Formula  Space group  Case  Method  Remark  Result
Ti7Al6  R-3m  Vac_Ti^{0} center (15-fold site), 52-atom supercell  DFT-PBEsol  -  density of states within about 0.4 eV of the Fermi level 0.875 states/eV per atom
BaCa3Se4(110) surface  P4/mmm  6.1 Å thin film  DFT (r2SCAN)  -  ionization potential 4.49 eV
ScRu4Sn3(100) surface  I4/mmm  11.2 Å thin film  hybrid DFT (HSE06)  doubtful: it includes the strain energy of another functional's geometry  surface energy 1.81 J/m²
isoferroplatinum (FePt3)  -  Si_Fe center, substituted fraction x = 1/8  PBEsol+DMFT  not the ground state  largest lasting moment of a d shell in the paramagnet 2.886 μB; largest instantaneous moment of a d shell 3.029 μB